Within r²SCAN, Re2FePd (P-6m2, hexagonal) is found to have a G of 101 GPa and an E-modulus of 269 GPa.
Within r²SCAN, HfZrPd6 (R-3m, rhombohedral) is found to have a G of 81 GPa and an E-modulus of 214 GPa.
Within r²SCAN, Mn2Ga3 (P4/m) is found to have a G of 58 GPa and an E-modulus of 144 GPa.
Within r²SCAN, Nb4Fe5Ge3 (C2/m, monoclinic) is found to have a G of 98 GPa and an E-modulus of 248 GPa.
RbU2O6 (P4mm, tetragonal) was studied in r²SCAN, where its G equals 62 GPa and its E-modulus equals 163 GPa.
Ta2OsC (P63/mmc) was studied in r²SCAN, where its G equals 132 GPa and its E-modulus equals 345 GPa.
Within r²SCAN, Mn2IrGe (P4/mmm, tetragonal) is found to have a G of 78 GPa and an E-modulus of 202 GPa.
Within r²SCAN+rVV10, YTiF7 (Pmmn, orthorhombic) is found to have a G of 27 GPa and an E-modulus of 70 GPa.